Calculated properties

When HfSSe in P3m1 is calculated with r2SCAN+rVV10, the lowest zone-centre optic mode frequency (negative when imaginary) is 115.7 cm-1.

When CdZnSc4O8 in F-43m is calculated with vdW-DF-cx, the volume is 12 Å3/atom.

When Ru4GeSi3 in R3 is calculated with DFT (PBE) (remark: doubtful: it includes the strain energy of another functional's geometry), the formation energy is -0.5 eV per atom.

When CuGeVO4 in Cmcm is calculated with PBE+U, the total magnetic moment per atom is 0.0 Bohr magnetons per atom.